DFT results

## amorphous HfO2 layer between (001)-oriented TaN electrodes with an additional 4.8 oxygen atoms per square nanometre, Ta atom (bonded to 5 N at 2.21 to 2.26 Å and 1 Ta at 2.87 Å; 3.0 Å from the defect's centre; 2.1 Å into the electrode from the electrode's outer plane) at O on N's site (0.9 Å outside the electrode's outer plane) in a stack
r²SCAN ΔSCF results
remark: atoms' shifts narrowly missed their lab check; one small model of the interface; the stack has a lower, rebuilt form
ΔE_B(Ta 4f) relative to the same atom in the defect-free system: -0.24 eV

## m-ZrO2, Ca-Ta pair (CaZr–TaZr), charge -1, atom: Ta with 7 O at 1.86 to 2.26 Å, part of the defect
PBEsol ΔSCF on r²SCAN geometries results
remark: such values missed their lab check, which had only other elements; the frozen core may make Ta's shifts 10 to 20% too large
Ta 4f core-level binding energy shift relative to substitutional Ta on the Zr site in charge state +1: -0.45 eV